Computed values

| Crystal | Symmetry | System | Functional | Remark | Result | experiment |
|---|---|---|---|---|---|---|
| Ca2BiTaO6 | C2/m | - | DFT (PBEsol) | - | lowest optical phonon at the zone centre (negative if imaginary) -63.59 cm⁻¹ | - |
| MgLaNi2Sb2 | P-3m1 | - | PET-OMat-S (machine-learned potential) | - | lowest optical phonon at the zone centre (negative if imaginary) 74.96 cm⁻¹ | - |
| CsKZn2Sb2 | P-3m1 | - | DFT (PBEsol) | - | lowest optical phonon at the zone centre (negative if imaginary) 32.63 cm⁻¹ | - |
| RbAuS2 | Cmcm | - | MACE-MPA-0 (machine-learned potential) | doubtful: it relaxed to a cell whose proportions differ from the given one's by over 8% | lowest optical phonon at the zone centre (negative if imaginary) -31.99 cm⁻¹ | - |
| ordered Zr0.5Ti0.5Si | Pmm2 | - | PET-MAD-S 1.6 (machine-learned potential) | - | lowest optical phonon at the zone centre (negative if imaginary) -87.12 cm⁻¹ | - |
| O3-NaCoO2 | R-3m | +0.5% uniaxial strain along [1-100] | DFT (PBEsol) | - | lowest optical phonon at the zone centre (negative if imaginary) 196.9 cm⁻¹ | - |
| NaNCO | R3m | +2.4% biaxial strain in the (0001) plane, other dimensions held | DFT (PBEsol) | - | lowest optical phonon at the zone centre (negative if imaginary) 103.3 cm⁻¹; mean electronic relative permittivity 2.160; long-wavelength refractive index (mean over directions) 1.470; birefringence (extraordinary less ordinary index) 0.259 | unstrained NaNCO (F5_1 type, R3m): refractive index = 1.627 (at 589 nm, along c) |
| Nb2MoCo | P4/mmm | - | MACE-MPA-0 (machine-learned potential) | - | lowest optical phonon at the zone centre (negative if imaginary) 99.99 cm⁻¹ | - |
| Ti2WP2 | P4/mbm | - | HSE06 hybrid DFT | - | lowest optical phonon at the zone centre (negative if imaginary) 129.3 cm⁻¹ | - |
| Pt5CuAl4 | P4/mmm | - | DFT (PBEsol) | - | lowest optical phonon at the zone centre (negative if imaginary) 50.08 cm⁻¹ | - |
| HfSnGe2O8 | C2/m | - | MACE-MPA-0 (machine-learned potential) | - | lowest optical phonon at the zone centre (negative if imaginary) 95.74 cm⁻¹ | - |
| Cu2Ge3Se5 | R-3m | - | PET-MAD-S 1.6 (machine-learned potential) | - | lowest optical phonon at the zone centre (negative if imaginary) -87.39 cm⁻¹ | - |
| CrCo7 | P4/mmm | - | MEAM (force field) | - | lowest optical phonon at the zone centre (negative if imaginary) 120.3 cm⁻¹ | - |
| Fe3Co2Pt | P-3m1 | - | MACE-MPA-0 (machine-learned potential) | - | lowest optical phonon at the zone centre (negative if imaginary) 118.7 cm⁻¹ | - |
| PtAu3Pd3Al | C2/c | - | DFT (PBEsol) | - | lowest optical phonon at the zone centre (negative if imaginary) 37.69 cm⁻¹ | - |
| GeSi5 | P-3m1 | +2% uniaxial strain along [0001], other dimensions held | Tersoff (force field) | - | lowest optical phonon at the zone centre (negative if imaginary) 65.09 cm⁻¹ | - |
| Pt2Si | Fm-3m | - | optB86b-vdW | - | lowest optical phonon at the zone centre (negative if imaginary) 157.7 cm⁻¹ | - |
| antiperovskite La3InN | - | +3% biaxial strain in the (001) plane | DFT (PBEsol) | - | lowest optical phonon at the zone centre (negative if imaginary) 73.15 cm⁻¹ | - |
| Ag2CdCl4 | C2/m | - | MACE-MPA-0 (machine-learned potential) | - | lowest optical phonon at the zone centre (negative if imaginary) 31.97 cm⁻¹ | - |
| TiNi6Si | P4/mmm | - | HSE06 hybrid DFT | - | lowest optical phonon at the zone centre (negative if imaginary) 146.2 cm⁻¹ | - |
| S2As2O9 | P21/c | at 1.5 GPa | r2SCAN+D3(BJ) | - | lowest optical phonon at the zone centre (negative if imaginary) 29.23 cm⁻¹ | - |
| Ir3Co4 | R3m | - | DFT (PBEsol) | - | lowest optical phonon at the zone centre (negative if imaginary) 55.87 cm⁻¹ | - |
| Pb3Ni2O5 | Cmmm | - | PET-OMat-S (machine-learned potential) | - | lowest optical phonon at the zone centre (negative if imaginary) -130.0 cm⁻¹ | - |
| CuIn2PtO6 | R3 | - | MACE-MPA-0 (machine-learned potential) | - | lowest optical phonon at the zone centre (negative if imaginary) 96.59 cm⁻¹ | - |